Simulation summary

zircon (ZrSiO₄), Y on the Zr site neighboring Y on the Zr site, charge -1, spin 1/2, about Cs symmetry, nucleus: O with 1 Si at 1.60 Å and 2 Zr at 2.15 to 2.30 Å, 2.65 Å from the atom with the most spin, mean of 2 alike by HSE06 -> principal ¹⁷O hyperfine value (smallest in size) 5.79 MHz, principal ¹⁷O hyperfine value (middle in size) 6.01 MHz, principal ¹⁷O hyperfine value (largest in size) -20.2 MHz, core-polarization part of the isotropic ¹⁷O hyperfine coupling 7.11 MHz
α-Al₂O₃, Mg on the Al site neighboring Mg on the Al site, charge -1, spin 1/2, about C1 symmetry, nucleus: O with 4 Al at 1.87 to 2.02 Å, 2.51 Å from the atom with the most spin by HSE06 -> principal ¹⁷O hyperfine value (smallest in size) 4.67 MHz, principal ¹⁷O hyperfine value (middle in size) 4.76 MHz, principal ¹⁷O hyperfine value (largest in size) -57.4 MHz, core-polarization part of the isotropic ¹⁷O hyperfine coupling 17.2 MHz
HfZrO₄ in Pc, monoclinic, F on the O site neighboring Ga on the Hf site, polar orthorhombic phase, Hf and Zr in alternate (001) planes, charge -1, spin 1/2, on the O site with 2 Hf and 1 Zr at a mean 2.11 Å, about C1 symmetry, nucleus: O with 1 Ga at 1.98 Å, 2 Zr at 2.15 to 2.21 Å and 1 Hf at 2.21 Å, 1.98 Å from the atom with the most spin by HSE06 (remark: this charge is never the stable one) -> principal ¹⁷O hyperfine value (smallest in size) -70.3 MHz, principal ¹⁷O hyperfine value (middle in size) -70.5 MHz, principal ¹⁷O hyperfine value (largest in size) -92.8 MHz, core-polarization part of the isotropic ¹⁷O hyperfine coupling 4.91 MHz
MgO, Ga on the Mg site neighboring Li on the Mg site, charge +1, spin 1/2, about Cs symmetry, nucleus: O with 5 Mg at 2.06 to 2.10 Å and 1 Li at 2.10 Å, 2.98 Å from the atom with the most spin, mean of 2 alike by HSE06 (remark: HSE06, which gave the structure, may spread the hole too far) -> principal ¹⁷O hyperfine value (smallest in size) 4.59 MHz, principal ¹⁷O hyperfine value (middle in size) 4.61 MHz, principal ¹⁷O hyperfine value (largest in size) -22.8 MHz, core-polarization part of the isotropic ¹⁷O hyperfine coupling 7.60 MHz
ferroelectric orthorhombic HfO₂, Sr on the Hf site neighboring an interstitial H atom, charge 0, spin 1/2, about C1 symmetry, nucleus: O with 1 O at 2.06 Å and 4 Hf at 2.18 to 2.32 Å, 2.06 Å from the atom with the most spin by HSE06 (remark: this charge is never the stable one; the electron may be partly the host's own) -> principal ¹⁷O hyperfine value (smallest in size) -19.6 MHz, principal ¹⁷O hyperfine value (middle in size) -20.1 MHz, principal ¹⁷O hyperfine value (largest in size) -198 MHz, core-polarization part of the isotropic ¹⁷O hyperfine coupling 50.7 MHz
C-type Y₂O₃, Al on the Y site, charge +1, spin 1/2, on the Y site with 6 O at a mean 2.28 Å, about C1 symmetry, nucleus: O with 3 Y at 2.23 to 2.34 Å, with the most spin by HSE06 -> principal ¹⁷O hyperfine value (smallest in size) 77.2 MHz, principal ¹⁷O hyperfine value (middle in size) 78.6 MHz, principal ¹⁷O hyperfine value (largest in size) -282 MHz, core-polarization part of the isotropic ¹⁷O hyperfine coupling 102 MHz
bixbyite In₂O₃, Al on the In site neighboring Al on the In site, charge +1, spin 1/2, on the In site with 6 O at a mean 2.18 Å and the In site with 6 O at a mean 2.19 Å, about C1 symmetry, nucleus: O with 1 Al at 2.13 Å, 3 In at 2.17 to 2.22 Å and 1 O at 2.34 Å, 2.34 Å from the atom with the most spin by HSE06 -> principal ¹⁷O hyperfine value (smallest in size) -6.02 MHz, principal ¹⁷O hyperfine value (middle in size) -6.43 MHz, principal ¹⁷O hyperfine value (largest in size) -120 MHz, core-polarization part of the isotropic ¹⁷O hyperfine coupling 32.6 MHz
zircon-type HfSiO₄, N on the O site neighboring a Si-on-Hf antisite defect, charge -2, spin 1/2, about C1 symmetry, nucleus: O with 1 Si at 1.60 Å and 1 Hf at 2.01 Å, 2.55 Å from the atom with the most spin by HSE06 -> principal ¹⁷O hyperfine value (smallest in size) -11.7 MHz, principal ¹⁷O hyperfine value (middle in size) -11.8 MHz, principal ¹⁷O hyperfine value (largest in size) -21.9 MHz, core-polarization part of the isotropic ¹⁷O hyperfine coupling 2.27 MHz
monoclinic ZrO₂, In on the Zr site, charge 0, spin 1/2, about C1 symmetry, nucleus: O with 3 Zr at 2.10 to 2.17 Å and 1 O at 2.33 Å, 2.33 Å from the atom with the most spin by HSE06 (remark: a lower, rearranged state exists) -> principal ¹⁷O hyperfine value (smallest in size) -0.14 MHz, principal ¹⁷O hyperfine value (middle in size) -1.03 MHz, principal ¹⁷O hyperfine value (largest in size) -139 MHz, core-polarization part of the isotropic ¹⁷O hyperfine coupling 39.7 MHz
rutile TiO₂ in P4₂/mnm, tetragonal, Re on the Ti site, charge 0, spin 3/2, about D2h symmetry, nucleus: O with 2 Ti at 1.95 Å and 1 Re at 2.00 Å, 2.0 Å from the atom with the most spin, mean of 4 alike by HSE06 -> principal ¹⁷O hyperfine value (smallest in size) -1.62 MHz, principal ¹⁷O hyperfine value (middle in size) -2.30 MHz, principal ¹⁷O hyperfine value (largest in size) 5.10 MHz, core-polarization part of the isotropic ¹⁷O hyperfine coupling 2.29 MHz
4H-SiC, Si-on-C antisite defect neighboring an interstitial O atom, 4H polytype, charge +1, spin 1/2, on the quasi-cubic site of C, about C1 symmetry, nucleus: O with 3 Si at 1.63 to 1.96 Å, part of the defect, 1.63 Å from the atom with the most spin by HSE06 (remark: this charge is never the stable one) -> principal ¹⁷O hyperfine value (smallest in size) -62.1 MHz, principal ¹⁷O hyperfine value (middle in size) -62.7 MHz, principal ¹⁷O hyperfine value (largest in size) -98.8 MHz, core-polarization part of the isotropic ¹⁷O hyperfine coupling 8.86 MHz
ZnO, Li on the Zn site neighboring a vacant O site, charge 0, spin 1/2, about Cs symmetry, nucleus: O with 4 Zn at 1.93 to 1.99 Å, 4.56 Å from the atom with the most spin by HSE06 (remark: this charge is never the stable one) -> principal ¹⁷O hyperfine value (smallest in size) -11.5 MHz, principal ¹⁷O hyperfine value (middle in size) -11.6 MHz, principal ¹⁷O hyperfine value (largest in size) -19.9 MHz, core-polarization part of the isotropic ¹⁷O hyperfine coupling 1.96 MHz
hexagonal La₂O₃ in P3̄m1, trigonal, Co on the La site, charge +1, spin 5/2, about C3v symmetry, nucleus: O with 1 Co at 1.84 Å and 3 La at 2.40 Å, 1.84 Å from the atom with the most spin by HSE06 -> principal ¹⁷O hyperfine value (smallest in size) -8.32 MHz, principal ¹⁷O hyperfine value (middle in size) -8.32 MHz, principal ¹⁷O hyperfine value (largest in size) -24.1 MHz, core-polarization part of the isotropic ¹⁷O hyperfine coupling 9.94 MHz
rutile SnO2 in P42/mnm, Sc on Sn's site, charge +1, spin 1, about C2v symmetry, nucleus: O with 2 Sn at 2.06 Å and 1 Sc at 2.08 Å, 2.9 Å from the atom with the most spin, mean of 2 alike by HSE06 -> principal ¹⁷O hyperfine value (smallest in size) 0.18 MHz, principal ¹⁷O hyperfine value (middle in size) -2.56 MHz, principal ¹⁷O hyperfine value (largest in size) -9.43 MHz, core-polarization part of the isotropic ¹⁷O hyperfine coupling 3.27 MHz
α-quartz SiO2 in P3221, S on O's site next to interstitial H, charge 0, spin 1/2, about C1 symmetry, nucleus: O with 2 Si at 1.60 to 1.61 Å, 2.4 Å from the atom with the most spin by HSE06 (remark: this charge is never the stable one) -> principal ¹⁷O hyperfine value (smallest in size) -23.5 MHz, principal ¹⁷O hyperfine value (middle in size) -23.6 MHz, principal ¹⁷O hyperfine value (largest in size) -34.5 MHz, core-polarization part of the isotropic ¹⁷O hyperfine coupling 2.27 MHz
β-Ga₂O₃ in C2/m, monoclinic, Fe on the Ga site neighboring In on the Ga site, charge +1, spin 2, on the Ga site with 6 O at a mean 2.00 Å and the Ga site with 6 O at a mean 2.00 Å, about C1 symmetry, nucleus: O with 1 Fe at 1.82 Å, 1 Ga at 1.89 Å and 1 In at 2.17 Å, 1.82 Å from the atom with the most spin by HSE06 (remark: the ground state is unsure) -> principal ¹⁷O hyperfine value (smallest in size) 1.86 MHz, principal ¹⁷O hyperfine value (middle in size) -9.37 MHz, principal ¹⁷O hyperfine value (largest in size) -14.3 MHz, core-polarization part of the isotropic ¹⁷O hyperfine coupling 0.94 MHz
rutile GeO₂ in P4₂/mnm, tetragonal, Cu on the Ge site, charge 0, spin 3/2, about Cs symmetry, nucleus: O with 2 Ge at 1.97 to 2.02 Å and 1 Cu at 1.98 Å, 1.98 Å from the atom with the most spin by HSE06 -> principal ¹⁷O hyperfine value (smallest in size) -3.76 MHz, principal ¹⁷O hyperfine value (middle in size) 15.1 MHz, principal ¹⁷O hyperfine value (largest in size) -111 MHz, core-polarization part of the isotropic ¹⁷O hyperfine coupling 41.2 MHz
tetragonal SrTiO3 in I4/mcm, Mg on Ti's site next to interstitial H, charge 0, spin 1/2, about C1 symmetry, nucleus: O with 2 Ti at 1.95 to 1.98 Å and 3 Sr at 2.61 to 2.77 Å, 2.68 Å from the atom with the most spin by HSE06 (remark: this charge is never the stable one; some of the distortion may be the host's own) -> principal ¹⁷O hyperfine value (smallest in size) 0.26 MHz, principal ¹⁷O hyperfine value (middle in size) 0.50 MHz, principal ¹⁷O hyperfine value (largest in size) -26.9 MHz, core-polarization part of the isotropic ¹⁷O hyperfine coupling 7.77 MHz